Calculations on the reaction SiH3Cl → SiH3* + Cl* on a-HfO2 slab with 6.7 surface OH per nm² (A = 1.19 nm², P = 10 Pa) with transition-state theory on rev-vdW-DF2//r2SCAN+rVV10 (remark: this method missed its lab check on sticking probabilities; a lower path may exist; an adduct forms first, over the path's highest saddle; one patch of a glass that a learned potential made; other bonds change too) yield a log kb (base 10, backward reaction, s⁻¹) at 250 °C of 5.4. With transition-state theory on r2SCAN+rVV10, we obtain for HfCl4 adsorbed on a full inhibitor layer of (dimethylamino)trimethylsilane (bound by SiMe3(NMe2) + H* → SiC3H9* + C2H7N; 3.4 per nm²) on OH- and H-passivated Si(100)-(2×1) with one of each on every dimer and the OH groups lined up on a single side of the row (A = 1.18 nm², P = 10 Pa) (remark: not checked against measurements; with estimated vibrations) a log10 θ_mol,eq (fractional, non-reactive) at 250 °C of -10.5. With transition-state theory on ωB97M-V//r2SCAN+rVV10, we obtain for the reaction Si-H* + Hf(NEtMe)4 → Si-NEtMe* + HfH(NEtMe)3 (Hf(NEtMe)4 = tetrakis(ethylmethylamido)hafnium) on dimerized (100) face of Si0.5Ge0.5 (2×1 reconstruction, every dimer atom singly H-terminated) (A = 1.22 nm², P = 10 Pa) (remark: r2SCAN+rVV10 missed its lab check on sticking probabilities; a lower path may exist; crowded by its periodic images; one random arrangement of the alloy; with estimated vibrations) a log10 k_fwd (k_fwd in s⁻¹, adsorbed reactant) at 250 °C of 3.2. With optB88-vdW//r2SCAN+rVV10, we obtain for (tert-butylimido)tris(dimethylamido)tantalum adsorbed on a full inhibitor layer of aniline (bound by aniline → C6H6N* + ½ H2; 2.7 per nm²) on clean W(110) (cell footprint 1.48 nm²) (remark: not checked against measurements) a ΔE_ads for the molecularly adsorbed state (negative = stable) of -1.18 eV.